Computed values

Crystal  Space group  Case  Theory  Remark  Result
Al$_{6}$W$_{2}$Ta  C222  -  LDA  -  power reflection coefficient at 589 nm 47.48 %; n(589 nm) 2.481; optical extinction coefficient at a wavelength of 589 nm 2.603; n(193 nm) 1.861; optical extinction coefficient at a wavelength of 193 nm 3.265
EuZnSbF  P4/nmm  -  GGA-PBEsol  -  power reflection coefficient at 589 nm 33.87 %; n(589 nm) 3.699; optical extinction coefficient at a wavelength of 589 nm 0.542; n(193 nm) 0.712; optical extinction coefficient at a wavelength of 193 nm 1.710
BiAuCa  P6$_{3}$mc  (0001) plane strained biaxially by +3%, remaining dimensions unchanged  GGA-PBEsol  -  power reflection coefficient at 589 nm 56.25 %; n(589 nm) 4.554; optical extinction coefficient at a wavelength of 589 nm 3.285; n(193 nm) 0.938; optical extinction coefficient at a wavelength of 193 nm 1.915
AgCu2S2O10  C2/m  -1% uniaxial strain along [010]  r²SCAN  -  power reflection coefficient at 589 nm 12.51 %; n(589 nm) 1.098; optical extinction coefficient at a wavelength of 589 nm 0.786; n(193 nm) 1.770; optical extinction coefficient at a wavelength of 193 nm 0.111
SrCa3O12  C2  -  HSE  -  power reflection coefficient at 589 nm 6.865 %; n(589 nm) 1.710; optical extinction coefficient at a wavelength of 589 nm 0.000; n(193 nm) 1.948; optical extinction coefficient at a wavelength of 193 nm 0.041
AgNCO  Pm  -  G0W0+BSE  -  power reflection coefficient at 589 nm 13.45 %; n(589 nm) 2.159
Pd$_{5}$YSe  P4/mmm  -  AM05  -  power reflection coefficient at 589 nm 52.06 %; n(589 nm) 3.145; optical extinction coefficient at a wavelength of 589 nm 3.010; n(193 nm) 1.548; optical extinction coefficient at a wavelength of 193 nm 1.836
Hf3Ta2WN6  P3m1  +1.5% uniaxial strain along [11-20]  GGA-PBEsol  -  power reflection coefficient at 589 nm 41.99 %; n(589 nm) 2.906; optical extinction coefficient at a wavelength of 589 nm 2.186; n(193 nm) 2.614; optical extinction coefficient at a wavelength of 193 nm 1.728
SnMgS$_{2}$  P4/nmm  using the MgSnSe$_{2}$ cell parameters  HSE  -  power reflection coefficient at 589 nm 35.34 %; n(589 nm) 3.759; n(193 nm) 1.902; optical extinction coefficient at a wavelength of 193 nm 1.689
Cu$_{4}$Ti$_{3}$Co  P4mm  +5.4% [110]/[001] shear strain  r²SCAN  -  power reflection coefficient at 589 nm 61.61 %; n(589 nm) 2.669; optical extinction coefficient at a wavelength of 589 nm 3.788; n(193 nm) 1.033; optical extinction coefficient at a wavelength of 193 nm 1.944
CuPd$_{2}$Pt$_{3}$  P$\bar{3}$m1  pressurized to 3 GPa  GGA-PBEsol  -  power reflection coefficient at 589 nm 73.47 %; n(589 nm) 1.950; optical extinction coefficient at a wavelength of 589 nm 4.550; n(193 nm) 1.346; optical extinction coefficient at a wavelength of 193 nm 1.445
Hg4Se3S  Pm  -  rev-vdW-DF2  doubtful: the cells may differ in a second way, such as a distortion that only some of them made, so their differences needn't come from the stated change  power reflection coefficient at 589 nm 40.10 %
Cd2GeO4  I4/mmm  on the lattice of Pb2GeO4  GGA-PBEsol  -  power reflection coefficient at 589 nm 21.48 %; n(589 nm) 2.568; optical extinction coefficient at a wavelength of 589 nm 0.594; n(193 nm) 2.102; optical extinction coefficient at a wavelength of 193 nm 0.957
B11 AuTi  -  (110) plane strained biaxially by +3%, remaining dimensions unchanged  TM  -  power reflection coefficient at 589 nm 58.37 %; n(589 nm) 3.090; optical extinction coefficient at a wavelength of 589 nm 3.600; n(193 nm) 1.311; optical extinction coefficient at a wavelength of 193 nm 2.408
NiCo$_{2}$TiSi$_{5}$  P3m1  +1.6% [11$\bar{2}$0] uniaxial strain  GGA-PBEsol  -  power reflection coefficient at 589 nm 49.26 %; n(589 nm) 4.212; optical extinction coefficient at a wavelength of 589 nm 2.458; n(193 nm) 1.638; optical extinction coefficient at a wavelength of 193 nm 2.740
MoTa$_{5}$Si$_{2}$  P$\bar{4}$m2  -  GGA-PBEsol  -  power reflection coefficient at 589 nm 53.25 %; n(193 nm) 1.802